* Ta2O5 (Cm): r2SCAN highest longitudinal piezoelectric constant e 1.56 C/m2, highest longitudinal piezoelectric charge constant d 5.7 pC/N, largest shear piezoelectric strain coefficient 10.4 pC/N, absolute value of the hydrostatic piezoelectric charge coefficient 2.2 pC/N, effective g33 along the optimum direction 19.9 mV m/N, maximum piezoelectric coupling k² for the thickness mode 2.5 %
* BaHo₂PdO₅ (P4/mbm), 600 K: r2SCAN frequency ω at which the normalized cumulative κL reaches 50% 64 cm^-1, frequency ω at which the normalized cumulative κL reaches 90% 384 cm^-1